Calculated properties

## SiGe (P-6m2), -1.5% biaxial strain in the (10-10) plane
Tersoff (force field) results
ΔE vs. the undeformed cell: 5.733 meV/atom
mean biaxial stress (tension positive): -2.933 GPa

## Ni3CoSi4 (R3, #146), +1.5% biaxial strain in the (0001) plane
PET-OMAD-S (machine-learned potential) results
ΔE vs. the undeformed cell: 4.311 meV/atom
mean biaxial stress (tension positive): 4.166 GPa

## Ti2TaNi2Al11 (P4mm), +1% biaxial strain in the (100) plane
PET-OMat-S (machine-learned potential) results
ΔE vs. the undeformed cell: 1.884 meV/atom
mean biaxial stress (tension positive): 1.976 GPa

## ordered WS1.5Se0.5 (Cm, #8), -1% biaxial strain in the (100) plane
PET-OMAD-S+D3(BJ) (machine-learned potential) results
ΔE vs. the undeformed cell: 3.463 meV/atom
mean biaxial stress (tension positive): -3.237 GPa

## AlGa2As3 (Imm2, #44), +1.6% biaxial strain in the (001) plane, other dimensions held
GFN1-xTB (tight binding) results
ΔE vs. the undeformed cell: 4.426 meV/atom
mean biaxial stress (tension positive): 1.816 GPa

## W, -0.5% biaxial strain in the (110) plane
SevenNet-l3i5 (machine-learned potential) results
ΔE vs. the undeformed cell: 0.997 meV/atom
mean biaxial stress (tension positive): -1.978 GPa

## ordered Si0.5Ge0.25Sn0.25 (P-4m2, #115), +2% biaxial strain in the (001) plane, other dimensions held
revPBE results
ΔE vs. the undeformed cell: 8.321 meV/atom
mean biaxial stress (tension positive): 2.425 GPa

## GaInNAs (R3m, #160), +1.5% shear strain between [0001] and [1-100]
MACE-MPA-0 (machine-learned potential) results
ΔE vs. the undeformed cell: 0.299 meV/atom
shearing stress: 0.327 GPa

## Ti3HfBe4Si4 (P2/m, #10), +4.5% shear strain between [010] and [001]
SevenNet-0 (machine-learned potential) results
ΔE vs. the undeformed cell: 8.597 meV/atom
shearing stress: 4.514 GPa

## ordered Sn0.25Ge0.625Si0.125 (Pm, #6), +4.5% uniaxial strain along [100]
PBE+D3(BJ) results
ΔE vs. the undeformed cell: 13.82 meV/atom
σ_uniaxial (tensile > 0): 3.843 GPa

## CuCoTi2 (P4/mmm, #123), +0.5% biaxial strain in the (100) plane
EAM (force field) results
ΔE vs. the undeformed cell: 0.092 meV/atom
mean biaxial stress (tension positive): 0.214 GPa

## thortveitite-type Y2Si2O7, -3% biaxial strain in the (100) plane, other dimensions held
r2SCAN results
ΔE vs. the undeformed cell: 24.25 meV/atom
mean biaxial stress (tension positive): -9.871 GPa